When Ba₃Ga₄Si₂ (P-62m, no. 189) is calculated with r2SCAN meta-GGA, the density is 5.02 g/cm³, the formation energy ΔE_cp relative to the most competing phases is -4 meV atom⁻¹, the crystal binding energy relative to isolated atoms is 3.56 eV per atom and the DOS at the Fermi level is 0.46 per eV per atom.
We ran r2SCAN meta-GGA on triclinic Mn₄Al₁₁ and found that its density is 4.02 g/cm³, its formation energy ΔE_cp relative to the most competing phases is 9 meV atom⁻¹, its crystal binding energy relative to isolated atoms is 3.72 eV per atom and its DOS at the Fermi level is 0.30 per eV per atom.
When Ge₂Te₃ (R3, no. 146) is calculated with r2SCAN+rVV10, the density is 3.64 g/cm³, the formation energy ΔE_cp relative to the most competing phases is 76 meV atom⁻¹ and the crystal binding energy relative to isolated atoms is 3.11 eV per atom.
When PaF₅ (P4/nbm, no. 125) is calculated with r2SCAN+rVV10, the net magnetization is 0.00 Bohr magnetons per atom.
When RbAgZrTe₃ (P2₁/m, no. 11) is calculated with r2SCAN+rVV10, the B_0 is 27 GPa.
We ran r2SCAN fit to orders, Monte Carlo on Ni2SnS4 (Cmmm) (transition: Néel) and found that its antiferromagnetic ordering temperature T_N by total-energy mapping is 762 K.
We ran HSEsol on Na₂SrAs₂ (I4/mmm, no. 139) and found that its average volume per atom is 24.8 Å3/atom.
We ran HSE06 hybrid DFT on CsRb₂KS₄ (P3m1, no. 156) and found that its calculated E_g^dir is 2.64 eV.
We ran r2SCAN meta-GGA on BaRh₄Ge₂Sb (P4/mmm, no. 123) and found that its calculated electronic band gap is 0.00 eV.
When Hf₆CoBi₂ (P-62m, no. 189) is calculated with r2SCAN meta-GGA, the net magnetization is 0.00 Bohr magnetons per atom.
When ordered Zr₀.₅Ti₀.₅Se (P-6m2, no. 187) is calculated with r2SCAN meta-GGA, the average volume per atom is 18.6 Å3/atom.
Experimentally, CsICl2 (R-3m) has a density of 3.86 g/cm³. When CsICl₂ (R-3m, no. 166) is calculated with r2SCAN+rVV10, the density is 4.00 g/cm³, the formation energy ΔE_cp relative to the most competing phases is -52 meV atom⁻¹ and the crystal binding energy relative to isolated atoms is 2.60 eV per atom.
When LiMoB₄ (P6/mmm, no. 191) is calculated with r2SCAN meta-GGA, the density is 4.55 g/cm³, the crystal binding energy relative to isolated atoms is 5.66 eV per atom and the DOS at the Fermi level is 0.24 per eV per atom.
When L21 YPd₂Sn is calculated with DFT (PBE), the ΔE_f is -0.87 eV per atom.
We ran DFT (PBE) on MnHfTaO6 (Pc) and found that its calculated E_g^dir is 0.47 eV.
When NbVCo₄ (F-43m, no. 216) is calculated with DFT-LDA, the average volume per atom is 11.3 Å3/atom.
When ZrSiS (P4/nmm, no. 129) is calculated with DFT (PBE), the rigidity modulus is 87.8 GPa and the Young's modulus (Y) is 214 GPa.
In experiments on ScI3 (R-3), the density is 4.65 g/cm³. We ran HSE06+D3 on ScI₃ (P6₃/mmc, no. 194) and found that its calculated E_g^dir is 2.05 eV, its density is 4.27 g/cm³ and its formation energy ΔE_cp relative to the most competing phases is 159 meV atom⁻¹.
When CaMg₂TeO₆ (P-1, no. 2) is calculated with r2SCAN meta-GGA, the net magnetization is 0.00 Bohr magnetons per atom.
When Ca₂U₂N₅ (Cmcm, no. 63) is calculated with r2SCAN meta-GGA, the ΔE_f is -1.42 eV per atom.
When RbBiCo₂O₅ (Cmc2₁, no. 36) is calculated with r2SCAN+rVV10, the density is 6.19 g/cm³, the formation energy ΔE_cp relative to the most competing phases is 134 meV atom⁻¹ and the crystal binding energy relative to isolated atoms is 4.40 eV per atom.
We ran r2SCAN meta-GGA on NaCaYF6 (Imm2) and found that its average volume per atom is 13.2 Å3/atom.
When ScPd₂ (Immm, no. 71) is calculated with r2SCAN meta-GGA, the ΔE_f is -0.81 eV per atom.
We ran r2SCAN meta-GGA on MgRuB (Fddd, no. 70) and found that its ΔE_f is -0.28 eV per atom.